(110)-oriented NiAuSb surface (F-43m), film 4.2 angstroms in thickness
functional: HISS+SOC
work function: 4.81 eV

LaZn2GaAl (Imm2), (100) surface, 10.5 Å film
functional: GGA-PBEsol
work function: 3.90 eV

(110)-oriented Cu4Zr3Sc surface (P4/mmm), film 9.1 angstroms in thickness
functional: r²SCAN
work function: 3.64 eV

MnAu3, (100) film, about 8 Å thick, with Pd for the outermost Au
functional: r²SCAN
work function: 4.50 eV

Sn2Ir2Mg, slab cut parallel to the (10-10) plane, around 12 Å in thickness, indices relative to the ordered structure's axes, outermost Ir exchanged for Pt
functional: GGA-PBEsol
work function: 4.68 eV

(11-20)-oriented AuLuSi surface (P-6m2), film 8.5 angstroms in thickness
functional: r²SCAN
work function: 4.34 eV

Ta4Al2CN (P-3m1), (11-20) surface, 7.5 Å film
functional: HSE
work function: 3.74 eV

(001)-oriented Pt2Ta surface (Cmcm), film 4.7 angstroms in thickness
functional: GGA-PBEsol
work function: 4.84 eV

(100)-oriented AuPtLaSi2 surface (P4/nmm), film 8.6 angstroms in thickness
functional: GGA-PBEsol
work function: 4.19 eV

(110)-oriented pyrite palladium pernitride surface (Pa-3), film 6.9 angstroms in thickness
functional: HSE
remark: doubtful: a label or description may not fit the structure that was computed
work function: 4.77 eV

(001)-oriented Cr2Ti2C3 surface (C2/m), film 9.6 angstroms in thickness
functional: LDA
remark: doubtful: the result may owe much to the strain of another method's geometry
work function: 3.81 eV

Zn2Cu4Ca, slab cut parallel to the (101) plane, around 8 Å in thickness, indices relative to the ordered structure's axes, outermost Cu exchanged for Ag
functional: r²SCAN
work function: 4.32 eV

SrPt2Ge (P63/mmc), (10-10) surface, 11.3 Å film
functional: HSE
work function: 3.82 eV

NiPdP, slab cut parallel to the (100) plane, around 14 Å in thickness, indices relative to the ordered structure's axes, outermost Ni exchanged for Pt
functional: HSE
work function: 5.34 eV

(110)-oriented AlCuRhHf surface (F-43m), film 4.4 angstroms in thickness
functional: GGA-PBEsol
work function: 4.06 eV

(100)-oriented Ga2Zr2Hf surface (P4/mbm), film 10.8 angstroms in thickness
functional: GGA-PBEsol
work function: 3.77 eV

(111)-oriented Sn2Ti6O surface (Fm-3m), film 14.3 angstroms in thickness
functional: LDA
work function: 4.11 eV

(001)-oriented InCo4O8 surface (F-43m), film 12.2 angstroms in thickness
functional: BEEF-vdW
remark: doubtful
work function: 5.87 eV

(101)-oriented Al5Cu4Ni surface (P4/mmm), film 11.6 angstroms in thickness
functional: r²SCAN
work function: 4.49 eV

AuSc, slab cut parallel to the (110) plane, thickness ≈ 14 Å, Ti substituted for the outermost Sc
functional: HSE
work function: 3.78 eV

(001)-oriented Co4ZrP2 surface (P4_2/mnm), film 7.0 angstroms in thickness
functional: GGA-PBEsol
work function: 4.61 eV

(010)-oriented PtGeSb surface (P2_1/c), film 6.4 angstroms in thickness
functional: GGA-PBEsol
work function: 4.48 eV

Ti2Zn5Si (Pbam), (100) surface, 13.7 Å film
functional: HSE
work function: 3.37 eV

(100)-oriented AlAg surface (P4/nmm), film 5.7 angstroms in thickness
functional: GGA-PBEsol
work function: 4.25 eV